CsRhS2 in #160 / PET-OMAD-S (machine-learned potential) / elastic constant C44 30.05 GPa / Poisson's ratio (Hill average) 0.282 / longitudinal speed of sound in a polycrystal 4.474 km/s / transverse speed of sound in a polycrystal 2.464 km/s / elastic Debye temperature 293.7 K
BeCu2PbS4 in #121 / SevenNet-0 (machine-learned potential) / volume 19.4 Å³ per atom
K4Te3Se in #6 / PBEsol / bulk modulus 17 GPa
MnCo3 in #194, -1% biaxial strain parallel to (0001) / PBEsol / lattice constant a 4.815 Å / lattice constant c 3.919 Å / density 9.780 g/cm³ / mean distance to the nearest neighbour 2.398 Å / shortest distance from Mn to its first shell of neighbours 2.399 Å / longest distance from Mn to its first shell of neighbours 2.408 Å
CdZn2O3 in #156 / MACE-MPA-0 (machine-learned potential) / shear modulus (Hill average) 27.42 GPa / Young's modulus (Hill average) 75.96 GPa / elastic constant C11 157.4 GPa / elastic constant C12 82.19 GPa / elastic constant C13 79.22 GPa / elastic constant C33 202.6 GPa
Hf2LuCo9 in #166 / PET-OMat-S (machine-learned potential) / volume 13.2 Å³ per atom
Zr4NiPtGe2Si2 in Cm / HSE06 / calculated band gap 0.00 eV
LaIrAg in #74 / PET-MAD-S 1.6 (machine-learned potential) / shear modulus (Hill average) 22.49 GPa / Young's modulus (Hill average) 63.12 GPa / Poisson's ratio (Hill average) 0.403 / longitudinal speed of sound in a polycrystal 3.412 km/s / transverse speed of sound in a polycrystal 1.376 km/s / elastic Debye temperature 169.6 K